Simulation summary

MnPd₈Au₂ (space group C2/m) by r2SCAN meta-GGA -> Bader volume averaged over Mn sites 10.8 Å^3, Bader volume averaged over Pd sites 15.5 Å^3, Bader volume averaged over Au sites 17.2 Å^3
SrZn₃Al₄ (space group P4/mmm) by r2SCAN meta-GGA -> Bader volume averaged over Sr sites 18.8 Å^3, Bader volume averaged over Zn sites 24.9 Å^3, Bader volume averaged over Al sites 15.1 Å^3
UTe2Br (space group C2/m) by r2SCAN+rVV10 -> Bader volume averaged over U sites 21.1 Å^3, Bader volume averaged over Te sites 37.6 Å^3, Bader volume averaged over Br sites 34.2 Å^3
Mg2Pd9Zn (space group P4/mmm) by r2SCAN meta-GGA -> Bader volume averaged over Mg sites 5.3 Å^3, Bader volume averaged over Pd sites 17.5 Å^3, Bader volume averaged over Zn sites 11.2 Å^3